Computed values

| formula | space group | case | theory | remark | result |
|---|---|---|---|---|---|
| amorphous InGaZnO4 (cooled at 3 K/ps) | - | O atom (neighbours Ga at 1.89 Å (which has 5 O), In at 2.17 Å (6 O), In at 2.24 Å (6 O), In at 2.36 Å (6 O)), defect-free, quenched sample 4 | r2SCAN ΔSCF | not checked against measurements; a learned potential made the glass | O 1s core-level binding energy shift relative to the O average in the defect-free film 0.05 eV |
| rutile SnO2 | P42/mnm | C on O's site, charge +4, atom: O with 1 C at 1.43 Å and 2 Sn at 2.10 to 2.29 Å, 1.4 Å from the defect | PBEsol ΔSCF on r2SCAN geometries | such values missed their lab check; metastable, as the same atoms form a lower defect; a lower, rearranged state exists | ΔEB(O 1s) relative to the perfect crystal 3.17 eV |
| HfSiO4 | I41/amd | vacancy of O next to a vacancy of Si, charge -2, atom: O with 2 Hf at 1.92 to 1.99 Å, 1.7 Å from the defect | PBEsol ΔSCF on r2SCAN geometries | such values missed their lab check | ΔEB(O 1s) relative to the perfect crystal -2.90 eV |
| alpha-Al2O3 | R-3c | interstitial N, charge +3, atom: O with 1 N at 1.43 Å and 2 Al at 1.94 to 1.97 Å, 1.4 Å from the defect | PBEsol ΔSCF on r2SCAN geometries | such values missed their lab check; metastable, as the same atoms form a lower defect | ΔEB(O 1s) relative to the perfect crystal 3.84 eV |
| HfSiO4/Si(001) interface | - | O atom (bonded to 3 Hf at 2.02 to 2.33 Å; 2.8 Å into the amorphous HfSiO4 from the interface) in a stack | r2SCAN ΔSCF on HSE06 geometries | atoms' shifts narrowly missed their lab check; one small model of the interface | ΔBE(O 1s) vs. the amorphous HfSiO4 interior mean -1.06 eV |
| amorphous oxide with a metal composition of In:Ga:Zn = 1:3:2 | - | O atom (neighbours Ga at 1.86 Å (which has 4 O), Ga at 1.92 Å (5 O), In at 2.13 Å (5 O)), undefected host, quenched structure no. 7 | HSE06 ΔSCF on r2SCAN geometries | not checked against measurements; a learned potential made the glass | O 1s core-level binding energy shift relative to the O average in the defect-free film 0.11 eV |
| amorphous oxide with a metal composition of In:Ga:Zn = 1:2:1 | - | O atom (of a hydroxyl; neighbours Ga at 1.88 Å (which has 4 O), Ga at 2.04 Å (5 O); H at 0.966 Å; 0.97 Å from the defect) at interstitial H (charge -1; as a hydroxyl; nearest metals Ga at 2.5 Å, Ga at 2.6 Å, Ga at 2.9 Å, Ga at 3.0 Å and Zn at 3.2 Å) | HSE06 ΔSCF on r2SCAN geometries | a learned potential made the glass; metals trap two of the electrons, and in HSE06 such forms are almost never as stable as charge +1; without the cell's charged background, about 0.2 eV higher per unit of positive charge | O 1s core-level binding energy shift relative to the O average in the defect-free film 1.78 eV |
| bare Ru(0001) | - | O atom (in C5H7O2; bonded to C, and to Ru of the surface; O-C 1.25 Å, O-surface Ru 2.13 Å) of the adsorbed product of the step Cu(acac)2 → Cu(acac)* + acac*, coverage 0.99 per nm² | PBEsol ΔSCF on r2SCAN+rVV10 geometries | not checked against measurements; the product may have lower forms | O 1s binding energy shift relative to O bonded to 2 H in gas-phase H2O, with the work function of the adsorbate-free surface added -3.35 eV |
| pristine (0001) facet of β-phase Si3N4 | - | O atom (bonded to 2 Si of the surface) of reacted O3 (split into O (on Si) and O2 (on N and Si)), coverage = 0.67/nm2 | HSE06 ΔSCF on r2SCAN+rVV10 geometries | not checked against measurements; the surface is metastable, as it has a lower form; other products may be lower | ΔBE(O 1s) vs. O bonded to O in O3(g) -4.50 eV |
| bare Ir(111) | - | O atom (in MoO2; bonded to Mo) of the adsorbed product of the step MoO2Cl* → MoO2* + Cl* (earlier: MoO2Cl2 dissociates at its bond to Cl), coverage 0.98 per nm² | r2SCAN ΔSCF on r2SCAN+rVV10 geometries | not checked against measurements; the product may have lower forms | chemical shift of the oxygen 1s binding energy relative to oxygen bonded to molybdenum in MoO2Cl2 vapour, corrected by adding the work function of the adsorbate-free surface -3.81 eV; initial-state component of the O 1s binding energy shift with respect to O bound to Mo in gaseous MoO2Cl2, vacuum-referenced by adding the adsorbate-free surface's work function -1.01 eV; O 1s core-level shift minus its initial-state part, both relative to O bonded to Mo in gas-phase MoO2Cl2 and with the adsorbate-free surface work function added -2.80 eV |
| OH-terminated α-cristobalite SiO2(101) bearing 4.9 single Si–OH groups per square nanometer | - | O atom (in Cl3H2MoO2; bonded to H and Mo; donating an H bond to O; one of 2 alike) of the adsorbed product of the step O-MoOCl3* + H2O → O-MoCl3(OH)2* (earlier: MoOCl4 binds at O-H and loses Cl as HCl), coverage = 0.61/nm2 | r2SCAN ΔSCF on r2SCAN+rVV10 geometries | not checked against measurements; the product may have lower forms | O 1s core-level shift (CLS) from the line of O bound to Mo in gas-phase MoOCl4 -1.24 eV; ΔBE_initial(O 1s) vs. O bonded to Mo in MoOCl4(g) -0.89 eV; O 1s final-state shift (screening part only) vs. Mo-bonded O in MoOCl4(g) -0.35 eV |
| SiO2 on Si(001) under 1.5% biaxial tension | - | O atom (bonded to 2 Si at 1.63 to 1.68 Å with an angle of 121°; 3.3 Å from the defect's centre; 0.5 Å into the Si from the interface) at a Si dangling bond (backed by three Si, a model of the Pb1 centre) (charge 0; spin moment 1 μB; 1.1 Å into the Si from the interface) in a stack | HSE06 ΔSCF | atoms' shifts narrowly missed their lab check; one small model of the interface; the mean of any spin-split line; includes this model's interface dipole | O 1s chemical shift from the average binding energy in the bulk-like region of the amorphous SiO2 in the absence of the defect -1.57 eV |
| amorphous oxide with a metal composition of In:Ga:Zn = 2:2:1 | - | hydroxyl's O at interstitial H (charge +1) | HSE06 ΔSCF on r2SCAN geometries | a learned potential made the glass; without the cell's charged background, about 0.2 eV higher per unit of positive charge; some sites include a lasting rearrangement of the glass | mean O 1s binding energy of 32 sites minus that of all O atoms in the defect-free film 1.42 eV; O 1s BE shift vs. the defect-free film's O mean (lowest of 32 sites) 0.67 eV; highest O 1s core-level shift among 32 sites, relative to the mean O 1s binding energy of the defect-free film 2.29 eV; O 1s core-level shift (CLS) averaged over the 3 sites with 2 Ga as bonded neighbours and referenced to the mean O binding energy in the defect-free film 1.59 eV; average O 1s BE shift for the 3 sites with 1 Ga and 1 Zn nearest neighbors (vs. the O mean in the defect-free film) 1.39 eV; average O 1s BE shift for the 3 sites with 2 In and 1 Ga nearest neighbors (vs. the O mean in the defect-free film) 1.91 eV |
| Ge | - | substitutional aluminum paired with an oxygen interstitial, at the measured lattice, charge -1, atom: O with 1 Al at 1.69 Å and 1 Ge at 1.76 Å, part of the defect | r2SCAN ΔSCF | such values missed their lab check; one k-point can split like atoms by about 0.3 eV | O 1s XPS chemical shift vs. interstitial O (q = 0) -0.60 eV; O 1s BE shift due to initial-state effects, relative to the O_i defect at q = 0 -0.84 eV; final-state component of the O 1s CLS (vs. O_i with q = 0) 0.24 eV |
| monoclinic Ga2O3 | - | tin-on-gallium substitution paired with a gallium vacancy, charge -2, on the Ga site with 4 O at 1.84 to 1.87 Å, atom: O with 3 Ga at 1.89 to 1.94 Å, 2.0 Å from the defect | r2SCAN ΔSCF | such values missed their lab check | oxygen 1s core-electron binding energy minus its value at the same site in the defect-free lattice -1.90 eV; O 1s core-level binding energy shift relative to the average over O sites in the perfect crystal -1.79 eV; O 1s initial-state CLS vs. the equivalent site in defect-free bulk -1.97 eV; final-state term of the O 1s CLS (referenced to the equivalent site in the defect-free bulk) 0.07 eV |
| β-phase Ga2O3(-201) with an amorphous Al2O3 overlayer | - | O atom (bonded to 2 Al at 1.77 to 1.78 Å and 1 Ga at 1.91 Å; 1.2 Å into the amorphous Al2O3 from the interface) in a stack | PBEsol ΔSCF on HSE06 geometries | atoms' shifts narrowly missed their lab check; one small model of the interface; the glass has partly ordered; includes this model's interface dipole | O 1s core-level shift relative to the mean binding energy inside the β-Ga2O3 0.46 eV; initial-state part of the O 1s shift (relative to the mean line inside the β-Ga2O3) -0.34 eV; final-state (screening) part of the O 1s shift (relative to the mean line inside the β-Ga2O3) 0.80 eV |